DFT results

compound & symmetry & system & theory & remark & result \\
\hline
alpha-quartz SiO$_{2}$ & P3$_{2}$21, #154 & (Hf$_{Si}$ + C$_{Si}$) complex, charge 0, atom: O with 1 C at 1.36 Å and 1 Hf at 1.96 Å, 1.4 Å from the defect & HSE06 ΔSCF on r2SCAN geometries & such values missed their lab check & O 1s binding energy shift with respect to the pristine bulk -0.40 eV \\
bare amorphous InGaZnO4 & - & O atom (bonded to C, and to Zn of the surface; accepting an H bond from O) of intact adsorbed hexafluoroacetylacetone (enol), coverage 0.86 per nm² & r2SCAN ΔSCF on r2SCAN+rVV10 geometries & not checked against measurements; one small patch, and a learned potential made the glass; at best metastable, as a reacted form is lower; a bond of the surface opens & core-level O 1s binding-energy shift (relative to O bonded to C in gaseous Hhfac) -0.88 eV; initial-state part of the O 1s shift (relative to O bonded to C in gaseous Hhfac) 0.19 eV; final-state (screening) part of the O 1s shift (relative to O bonded to C in gaseous Hhfac) -1.07 eV \\
hydroxylated monoclinic HfO2(-111), with 2.3 terminal OH and 2.3 bridging OH per nm² & - & O atom (in C9H21HfO3; bonded to C and Hf) of the adsorbed product of the step O-H* + Hf(OiPr)4 → O-Hf(OiPr)3* + iPrOH, coverage 0.76 per nm² & HSE06 ΔSCF on r2SCAN+rVV10 geometries & not checked against measurements; the product may have lower forms & core-level O 1s binding-energy shift (relative to O bonded to C and Hf in gaseous Hf(OiPr)4) -0.04 eV \\